Calculated properties

## (101) face of alpha-cristobalite SiO2 carrying 4.9 hydroxyls per square nanometre as single silanols, C atom (bonded to H, 2 C and La; one of 15 alike) of intact adsorbed LaCp3, surface coverage 0.61 nm⁻²
r2SCAN ΔSCF on r2SCAN+rVV10 geometries results
remark: its lab check passed, but had no case like this; less sure, as electrons probably drifted into a level that the hole pulls down
C 1s core-electron binding energy (CEBE) from the adsorbate-free substrate's vacuum level on a scale anchored to one measured line: 289.11 eV